DFT results

crystal  symmetry  functional  result
C$_{3}$H$_{5}$N$_{2}$O$_{4}$PZn  P2$_{1}$/c, No. 14  r2SCAN+rVV10 shifted to the HSE06 gap  refractive index at long wavelengths 1.63; electronic permittivity 2.67; refractive index at 589 nm 1.65; birefringence at long wavelengths 0.104; birefringence at 589 nm 0.112; Abbe number 47
Cu1 Sb4 Sc2  P$\bar{4}$m2, No. 115  DFT-r2SCAN  electrons per atom (filled shells, Sc 3d) 1.9; band centre from the Fermi level (filled shells, Sc 3d) -1.94 eV; electrons per atom (filled shells, Cu 3d) 9.7; band centre from the Fermi level (filled shells, Cu 3d) -3.77 eV; electrons per atom (filled shells, Sb 5s) 1.7; band centre from the Fermi level (filled shells, Sb 5s) -9.43 eV
YSc4Se5  Immm  DFT-r2SCAN  elastic constant (C11) 143 GPa; elastic constant (C12) 25.6 GPa; elastic constant (C13) 92.5 GPa; elastic constant (C22) 207 GPa; elastic constant (C23) 26.1 GPa; elastic constant (C33) 143 GPa
Fr2 Ga1 Na1 P2  Ibam, No. 72  DFT-HSE06  theoretical band gap 1.8 eV
Ba4CaMg3  Pmmm  DFT-r2SCAN  permittivity at 633 nm (ε1) -3.7; permittivity at 633 nm (ε2) 7.7
Bi1 Lu1 O8 V2  I$\bar{4}$m2, No. 119  DFT-r2SCAN  r2SCAN gap without the coupling 2.93 eV
Ca4Pd3Zn  Pmm2  DFT-r2SCAN  states at the Fermi level per eV per atom of its element (Ca 3d) 0.36; states at the Fermi level per eV per atom of its element (Pd 4d) 0.11; states at the Fermi level per eV per atom of its element (Zn 3d) 0.005
Au6 Ge3 La2  P$\bar{6}$2m, No. 189  DFT-r2SCAN  quadrupole coupling size (Ge) 6.38 MHz; highest NQR line (Ge) 0.992 MHz
VMoNi2  P4/mmm  DFT-r2SCAN  nearest neighbours (Ni–Ni) 2.55 Å; nearest neighbours (V–Mo) 2.55 Å
Cd4 Cs3 F12  Im$\bar{3}$m, No. 229  DFT-r2SCAN  states at the Fermi level per eV per atom of its element (Cd 4d) 0.37; states at the Fermi level per eV per atom of its element (F 2p) 0.39
Al3 C3 Ta2 Ti4  C2/c, No. 15  DFT-r2SCAN  bulk modulus 163 GPa
La1 Ru1 Zn1  P$\bar{6}$2m, No. 189  DFT-r2SCAN  width of hyperbolic range 0.00 eV; mean interband ε2 from 800 to 2500 nm 52